metal-ferroelectric-metal stack of (001)-oriented P4mm PbTiO3 and Pt(001) electrodes at zero bias, 17 cation planes thick, ending in TiO2, fcc Pt strained to fit the film, abrupt single-domain model, with Zr in place of all the outermost cations at its top interface | r2SCAN+rVV10 (remark: not checked against measurements) | [E(P↑) − E(P↓)]/A -1.13 J/m² | top-contact voltage for zero energy difference between opposite polarizations, to linear order 0.58 V
zero-bias MIM junction of FE Hf0.5Zr0.5O2(001) (Pca2_1) with Mo(110) on both sides, 8 cation planes thick, ordered alloy, bcc Mo strained to fit the film, abrupt single-domain model, polarization counted from cubic fluorite, with 1 O removed for each outermost cation at its top interface | PBEsol with a finer k-mesh on r2SCAN+rVV10 geometries (remark: not checked against measurements) | [E(P↑) − E(P↓)]/A 0.25 J/m²
a shorted capacitor of tetragonal (P4mm) PbTiO3 (001) between V(001) electrodes, 16 cation planes thick, ending in TiO2 below and PbO above, bcc V strained to fit the film, abrupt single-domain model | spin-polarized r2SCAN+rVV10 on geometries relaxed without spin (remark: not checked against measurements; the electrode is strained by up to 7.9%) | [E(P↑) − E(P↓)]/A -0.19 J/m²
shorted capacitor of wurtzite Al0.67Sc0.33N (0001) on Pt(111) and under Al(111), 8 cation planes thick, ordered alloy with zigzag chains of the rarer cation, fcc Pt and fcc Al strained to fit the film, abrupt single-domain model | spin-polarized r2SCAN+rVV10 on geometries relaxed without spin (remark: not checked against measurements; an electrode reconstructed) | [E(P↑) − E(P↓)]/A 2.14 J/m²